Simulation summary

With r2SCAN+rVV10, we obtain for Pt13Te23 (space group P31m) a density of 10.40 g/cm³, an energy above competing phases of 29 meV/atom, a cohesive energy of 4.20 eV/atom and a states at Fermi level of 0.28 per eV per atom.
With r2SCAN meta-GGA, we obtain for GaSn4Bi (space group P-3m1, trigonal) a density of 6.05 g/cm³, an energy above competing phases of 15 meV/atom and a states at Fermi level of 0.04 per eV per atom.
With the study of adsorption in BEEF-vdW (on RPBE's structures), we obtain for the (130) TiNbGaGe3 surface (space group C2, monoclinic) (slab: large) a spread of the adsorption energy of H over BEEF-vdW's ensemble of 0.06 eV, a spread of the adsorption energy of N over BEEF-vdW's ensemble of 0.19 eV and a spread of the adsorption energy of H less that of N over BEEF-vdW's ensemble of 0.19 eV.
Calculations on La3Mg3Ni2Rh (space group P-62m) with r2SCAN meta-GGA yield a bulk modulus of 61 GPa.
Calculations on the (201) CdP2O6N2H6 surface (space group P21, monoclinic) with r2SCAN+D4 yield a surface energy of 0.64 J/m².
Calculations on KFeSiO4 (space group Cc, monoclinic) with r2SCAN+U yield a volume of 15.2 Å³ per atom.
With HSEsol, we obtain for Mg13GeTe7Se7 (space group R3) a net moment of 0.00 μB per atom.
Calculations on AgAu3V4O16 (space group P-1, triclinic) with r2SCAN meta-GGA yield a bulk modulus of 22 GPa.
Calculations on Mg12Cd4Se15 (space group I-43m, cubic) with r2SCAN meta-GGA yield a computed band gap of 2.75 eV.
With optB86b-vdW, we obtain for delafossite LaCuO2 an energy of formation of -2.43 eV per atom.
Calculations on Cu2GaBTe4 (space group I-4, tetragonal) with HSE06 hybrid DFT yield a computed band gap of 1.55 eV.
Calculations on Mg3TaN4 (space group I4/mmm, tetragonal) with r2SCAN meta-GGA yield a bulk modulus of 185 GPa.
Calculations on La2CoZnB (space group P4/nmm, tetragonal) with r2SCAN+rVV10 yield a density of 6.84 g/cm³, an energy above competing phases of 16 meV/atom, a cohesive energy of 4.63 eV/atom and a states at Fermi level of 0.61 per eV per atom.
With the study of a defect (r2SCAN, against HSE06's band edges, with one trapped carrier's self-interaction removed), we obtain for lithium incorporated on the beryllium sublattice in Be2SeS (space group I-42d, tetragonal) a defect's formation energy in mid-gap, under the growth that favours it of 0.34 eV.
With r2SCAN meta-GGA, we obtain for ErNi4Ir (space group P6/mmm, hexagonal) (remark: 4f moments left out; the magnetic order is undecided) a largest atomic moment of 0.49 μB, a magnetisation of 0.00 T, a size of the spin polarisation at Fermi level of 0.00 % and a lead of parallel spins over the best other order of 0.0 meV per magnetic atom.
With r2SCAN meta-GGA, we obtain for Rb2Sc6Se6S3 (space group P-31m, trigonal) an energy of formation of -1.94 eV per atom.
Calculations on CsSrRu4As4 (space group P4/mmm, tetragonal) with r2SCAN meta-GGA yield a density of 6.91 g/cm³, a cohesive energy of 4.55 eV/atom and a states at Fermi level of 0.38 per eV per atom.
With r2SCAN meta-GGA, we obtain for Zr3O4 (space group I-4m2, tetragonal) an energy of formation of -2.98 eV per atom.
With r2SCAN meta-GGA, we obtain for Pd6B (space group Fddd, orthorhombic) a net moment of 0.00 μB per atom.
Calculations on KSbO2 (space group C2/c, monoclinic) with HSE06 hybrid DFT yield a computed least direct gap of 2.81 eV and a computed band gap with spin-orbit coupling of 2.81 eV.
With r2SCAN meta-GGA, we obtain for CoPdPt (space group R-3m, rhombohedral) an energy of formation of -0.06 eV per atom.
Calculations on the (100) CsAu4Sb12 surface (space group Im-3, cubic) with r2SCAN meta-GGA yield a work function of 4.18 eV.
With r2SCAN meta-GGA, we obtain for In2Ti4N5 (space group P-3m1, trigonal) a net moment of 0.00 μB per atom.
Calculations on a helium interstitial defect in NaTaPd6 (space group Pmmn, orthorhombic) with r2SCAN meta-GGA yield a binding energy of one added He atom of -2.18 eV, a volume that one added He atom takes up of 10.3 Å³ and a change of the cell's net moment with one He atom added of 0.00 μB.